Simulation summary

## ZrNbSe4 (I-4m2), -0.5% [001] uniaxial strain
HSE results
calculated bandgap: 0.00 eV